Simulation summary

Q: What does r²SCAN+rVV10 give for the (011) surface of K2SnCl6 (space group P21/c) (ending in KCl over 4 Cl)?
A: The surface energy is 0.16 J/m2.

Task: estimate the r²SCAN+rVV10 result for a (130)-oriented orthorhombic hafnium triselenide surface (space group Cmcm) (terminated by Se over Se and HfSe).
Answer: surface energy 0.32 J/m2

Q: What does DFT-r2SCAN give for the (010) surface of ScTi4N5 (space group Immm) (ending in ScTi4N5 over ScTi4N5)?
A: The surface energy is 1.45 J/m2.

Task: estimate the DFT-r2SCAN result for a (0001)-oriented trigonal F₉Ir₂Ni surface (space group P321) (terminated by a half-occupied layer of F over Ir, 3 F and Ni).
Answer: surface energy 0.67 J/m2

Task: estimate the DFT-r2SCAN result for a (110)-oriented cubic Fe₃Pt surface (space group Fm3̄m) (terminated by Fe₃Pt over Fe₃Pt).
Answer: surface energy 2.12 J/m2

Q: What does DFT-r2SCAN give for the (110) surface of Hf2Pt3 (space group I4/mmm) (ending in Hf2Pt3 over Hf2Pt3)?
A: The surface energy is 1.64 J/m2.

Task: estimate the r²SCAN+rVV10 result for a (111)-oriented monoclinic As₄HfLa₂Y surface (space group P2/m) (terminated by As over La₂YHfAs₂).
Answer: surface energy 0.84 J/m2

Q: What does DFT-r2SCAN give for a (103)-oriented orthorhombic MgMn₂Se₃ surface (space group Immm) (terminated by MgMn₂Se₃ over MgMn₂Se₃)?
A: The surface energy is 0.39 J/m2.